Calculated properties

At the LAK level, ordered Ga0.8Al0.2Sb (Cm) shows a conduction-band effective mass of 0.05 mₑ.